Q: What does PET-OMat-S (machine-learned potential) give for Ca2 Co1 Pt3 [R-3m, rhombohedral] (remark: not the ground state)?
A: The shear modulus (Hill average) is 54.73 GPa, the Young's modulus (Hill average) is 141.4 GPa, the elastic constant C11 is 208.3 GPa, the elastic constant C12 is 76.46 GPa, the elastic constant C13 is 62.15 GPa and the elastic constant C33 is 203.6 GPa.

Q: What does PET-OMat-S+D3(BJ) (machine-learned potential) give for Cu2 I4 Zn1 [P-42m, tetragonal]?
A: The shear modulus (Hill average) is 13.13 GPa, the Young's modulus (Hill average) is 34.39 GPa, the elastic constant C11 is 40.33 GPa, the elastic constant C12 is 24.21 GPa, the elastic constant C13 is 25.88 GPa and the elastic constant C33 is 38.97 GPa.

Q: What does DFT (PBEsol) give for Al7 As3 In1 N5 [Pm, monoclinic]?
A: The shear modulus (Hill average) is 47.61 GPa, the Young's modulus (Hill average) is 124.9 GPa, the highest zone-centre vibration of the computed cell is 708.6 cm⁻¹, the Poisson's ratio (Hill average) is 0.312, the Vickers hardness (empirical estimate) is 7.189 GPa and the longitudinal speed of sound in a polycrystal is 6.458 km/s.

Task: estimate the PET-OMat-S (machine-learned potential) result for Ca1 Pd1 Zn1 [Imma, orthorhombic].
Answer: shear modulus (Hill average) 20.64 GPa, Young's modulus (Hill average) 56.34 GPa, Poisson's ratio (Hill average) 0.365, longitudinal speed of sound in a polycrystal 4.009 km/s, transverse speed of sound in a polycrystal 1.850 km/s and elastic Debye temperature 230.8 K

Q: What does PET-OMat-S (machine-learned potential) give for Ga1 Ir2 Ta1 [P4/mmm, tetragonal]?
A: The shear modulus (Hill average) is 103.9 GPa, the Young's modulus (Hill average) is 272.6 GPa, the elastic constant C11 is 408.3 GPa, the elastic constant C12 is 154.2 GPa, the elastic constant C13 is 167.7 GPa and the elastic constant C33 is 374.1 GPa.

Task: estimate the DFT (PBEsol) result for Bi1 La1 O2 S1 [I4mm, tetragonal].
Answer: shear modulus (Hill average) 17.69 GPa, Young's modulus (Hill average) 49.35 GPa, elastic constant C11 174.0 GPa, elastic constant C12 57.74 GPa and elastic constant C13 34.86 GPa

Q: What does SevenNet-0 (machine-learned potential) give for LaZnAs [P3m1]?
A: The shear modulus (Hill average) is 13.48 GPa, the Young's modulus (Hill average) is 37.82 GPa, the elastic constant C11 is 84.85 GPa, the elastic constant C12 is 60.01 GPa, the elastic constant C13 is 55.86 GPa and the elastic constant C33 is 73.12 GPa.

Q: What does PET-OMat-S (machine-learned potential) give for ReFePt [P3m1] (remark: not the ground state)?
A: The shear modulus (Hill average) is 95.15 GPa, the Young's modulus (Hill average) is 231.7 GPa, the elastic constant C11 is 250.6 GPa, the elastic constant C12 is 72.89 GPa, the elastic constant C13 is 61.66 GPa and the elastic constant C33 is 344.8 GPa.